{"formula": "Nb2Ru5SiB2", "sg": "P4/mbm", "case": "interstitial H atom (H_i)", "xc": "r2SCAN meta-GGA", "binding energy of a single interstitial H atom [eV]": -0.29, "partial atomic volume of a single added H atom [Å³]": 2.7, "net spin moment change of the simulation cell after inserting one hydrogen atom [Bohr magnetons]": 0.00}
{"formula": "ScInAl2O6", "sg": "P2_1/m", "xc": "HSE06 hybrid DFT", "computed electronic band gap [eV]": 5.5}
{"formula": "AgBi11Ta4O28", "sg": "P1", "xc": "HSE06 hybrid DFT", "magnetic moment per atom [μ_B/atom]": 0.0}
{"formula": "Cs2Cd3OS3", "sg": "C2", "xc": "r2SCANh", "enthalpy of formation [eV/atom]": -1.1}
{"formula": "LuRhO3", "sg": "R3c", "xc": "r2SCAN meta-GGA", "volume per atom [Å3/atom]": 12}
{"formula": "ZnRe3N6(11-25) surface", "sg": "P6_3/mcm", "xc": "r2SCAN meta-GGA", "surface formation energy [J/m²]": 1.3}
{"formula": "NaSr2YRu4Si4", "sg": "P4/mmm", "xc": "r2SCAN meta-GGA", "bulk modulus [GPa]": 45}
{"formula": "Cd2GeSiP4", "sg": "I-4", "xc": "r2SCANh", "enthalpy of formation [eV/atom]": -0.2}